DFT results

Within DFT-PBEsol, MgZn4S5 (I-4) is found to have a static dielectric constant ε0 of 8.5.
Within optB86b-vdW, Y_{Ca} in cotunnite-type calcium dihydride (Pnma) (1 in 8) (remark: doubtful: it includes the strain energy of another functional's geometry) is found to have an energy of substitution of 0.67 eV.
Within DFT (LDA), Al3BP4 (P-43m) is found to have a mean atomic volume of 17.6 A^3/atom.
Fe_{V} (site 2 of 2) in TaVP2 (C2) (16.7% Fe) was studied in DFT (r2SCAN), where its net spin magnetization integrated over the cell equals 3.007 μ_B and its largest local spin magnetic moment μ_spin equals 2.751 μ_B.
The (001) surface of MnAu2 (I4/mmm) (4.3 Å film) was studied in MACE-MPA-0 (machine-learned potential), where its surface energy γ equals 1.06 J/m^2.
NbSeTe (P3m1) was studied in rev-vdW-DF2 (remark: doubtful), where its mean density of states in a window of roughly ±0.4 eV centred on EF equals 0.751 states/eV per atom.
Within DFT-PBE, ilmenite-type sodium metaniobate is found to have a calculated band gap Eg of 4.07 eV. Measurements on NaNbO3 (Pbcm) find a band gap of 3.4 eV (photoconductivity).
MgTaNbO6 (P-421m) was studied in DFT-PBEsol, where its directionally averaged hole effective mass (harmonic mean) equals 1.973 m0.